DFT results

PBEsol gives ordered Ga0.75Al0.25P in #156 (-2% uniaxial strain along [0001]) a length of lattice vector a of 3.853 Å, a unit cell dimension c of 12.39 Å, a theoretical density of 3.751 g cm⁻³, a mean NN distance of 2.341 Å, a shortest bond length from P to its first coordination sphere of 2.338 Å and a maximum first-shell bond length around phosphorus of 2.351 Å.
PBE+U predicts that Cr3Ag4CuO8 in P2 has a length of lattice vector a of 5.285 Å, a b lattice parameter of 5.963 Å, a unit cell dimension c of 6.360 Å and a ∠(a, c) of the conventional cell of 110.3 degrees.
PBEsol gives LaRu2BiO6 in #155 a length of lattice vector a of 5.737 Å, a unit cell dimension c of 12.64 Å, a theoretical density of 8.936 g cm⁻³ and a mean NN distance of 2.092 Å.
PBE gives Co2Ni3Si10 in #12 (+2% biaxial strain in the (001) plane) a length of lattice vector a of 12.89 Å, a b lattice parameter of 3.884 Å, a unit cell dimension c of 9.317 Å, a theoretical density of 4.776 g cm⁻³, a mean NN distance of 2.329 Å and a shortest bond length from Ni to its first coordination sphere of 2.340 Å.
rev-vdW-DF2 predicts that NbW2MoSe8 in #25 (-1% uniaxial strain along [001]) has a length of lattice vector a of 3.350 Å, a b lattice parameter of 12.95 Å, a unit cell dimension c of 5.731 Å, a theoretical density of 7.939 g cm⁻³, a mean NN distance of 2.546 Å and a shortest bond length from Se to its first coordination sphere of 2.534 Å.
PBE+D3(BJ) gives PtSeTe in #156 (at 1 GPa) a length of lattice vector a of 3.915 Å, a unit cell dimension c of 4.857 Å, a theoretical density of 10.35 g cm⁻³, a mean NN distance of 2.605 Å, a shortest bond length from Se to its first coordination sphere of 2.582 Å and a maximum first-shell bond length around selenium of 2.582 Å.
PBE gives CoNiGeSi in #25 (remark: doubtful) a length of lattice vector a of 3.140 Å.
PBEsol gives NbVO5 in #8 (-1.2% biaxial strain in the (010) plane) a length of lattice vector a of 12.10 Å, a b lattice parameter of 3.730 Å, a theoretical density of 4.157 g cm⁻³, a mean NN distance of 1.759 Å, a maximum first-shell bond length around vanadium of 2.028 Å and a strain perpendicular to the (010) plane of 0.857 %.
PBE+U predicts that Pb2NiNb2O8 in #11 has a length of lattice vector a of 7.713 Å, a b lattice parameter of 6.730 Å, a unit cell dimension c of 9.016 Å and a ∠(a, c) of the conventional cell of 108.9 degrees.
r2SCAN predicts that CaTiMoO6 in #149 (+1% uniaxial strain along [0001]) has a length of lattice vector a of 5.116 Å, a unit cell dimension c of 5.050 Å, a theoretical density of 4.061 g cm⁻³, a mean NN distance of 1.974 Å, a shortest bond length from Mo to its first coordination sphere of 1.916 Å and a maximum first-shell bond length around molybdenum of 1.916 Å.
rev-vdW-DF2 gives CrSe2 in P-3m1 (+1.5% biaxial strain in the (0001) plane) a length of lattice vector a of 3.540 Å, a unit cell dimension c of 5.561 Å, a theoretical density of 5.777 g cm⁻³, a mean NN distance of 2.489 Å, a shortest bond length from Se to its first coordination sphere of 2.489 Å and a maximum first-shell bond length around selenium of 2.489 Å. When unstrained CrSe2 (octahedral coordination, P-3m1) is measured, a = 3.399, c = 5.915 Å.
r2SCAN+rVV10 gives Al3B3N5P in #156 a length of lattice vector a of 2.774 Å, a unit cell dimension c of 17.03 Å, a theoretical density of 3.136 g cm⁻³ and a mean NN distance of 1.701 Å.